Calculated properties

SOGGA run on (11-20) AsGa3InSb3 surface (space group R3m), film thickness 10.8 Å finished: ionization potential = 4.57 eV
r²SCAN+rVV10 run on iron aluminum silicide Fe2Al3Si (space group Fd-3m), Ni_Si defect, substituted fraction x = 1/4 finished: density of electronic states g(E) within roughly 0.4 eV on either side of the Fermi level = 0.613 states/eV per atom